First-principles data

1. H-transfer step from adsorbed CH$_3$C(CH$_2$)CH$_2$ to the Mo(321) surface, CH$_3$C(CH$_2$)CH$_2$* → CH$_3$C(CH)CH$_2$* + H*: harmonic transition-state theory on RPBE//rev-vdW-DF2 log10(k$_1$/s⁻¹), forward step, T = 200 °C 3.2, log10(k$_1$/s⁻¹), forward step, T = 300 °C 4.9, log10(k$_1$/s⁻¹), forward step, T = 400 °C 6.1, log10 of the reverse rate coefficient in s⁻¹ per surface site at 300 °C, for unit coverages of the reacting species 2.2
2. the reaction CCH2OH* + O* → CCHOH* + OH* on Ru(0001): harmonic transition-state theory on r2SCAN+rVV10//rev-vdW-DF2 (remark: the same calculation in rev-vdW-DF2 missed its lab check on barriers) log10 k$_{fwd}$ (s⁻¹ per site, unit coverages) at 200 °C -1.9, log10 k$_{fwd}$ (s⁻¹ per site, unit coverages) at 300 °C 0.7, log10 k$_{fwd}$ (s⁻¹ per site, unit coverages) at 400 °C 2.6, log10 of the reverse rate coefficient in s⁻¹ per surface site at 300 °C, for unit coverages of the reacting species 3.0
3. reaction Ir(cod)(Cp)* + O* → Ir(cyclo[CCHCHCHCH])(cod)* + OH* on Ir(211), cod: 1,5-cyclooctadiene: harmonic transition-state theory on r2SCAN+rVV10//rev-vdW-DF2 (remark: the same calculation in rev-vdW-DF2 missed its lab check on barriers) log10 k$_{fwd}$ (s⁻¹ per site, unit coverages) at 200 °C -0.8, log10 k$_{fwd}$ (s⁻¹ per site, unit coverages) at 300 °C 1.6, log10 k$_{fwd}$ (s⁻¹ per site, unit coverages) at 400 °C 3.3, log10 of the reverse rate coefficient in s⁻¹ per surface site at 300 °C, for unit coverages of the reacting species -27.7
4. the reaction Rh(cod)(Cp)* + O* → Rh(cyclo[CH2CH2CHCHCH2CHCHCH])(Cp)* + OH* on Rh(111) precovered with 5.1 O per nm², 1.57 nm² cell, cod: 1,5-cyclooctadiene: harmonic transition-state theory on optB88-vdW//rev-vdW-DF2 (remark: the same calculation in rev-vdW-DF2 missed its lab check on clean surfaces' barriers; may be too fast, as any rise to the separated fragments isn't counted) log10 k$_{fwd}$ (s⁻¹ per site, unit coverages) at 200 °C 0.6, log10 k$_{fwd}$ (s⁻¹ per site, unit coverages) at 300 °C 2.7, log10 k$_{fwd}$ (s⁻¹ per site, unit coverages) at 400 °C 4.2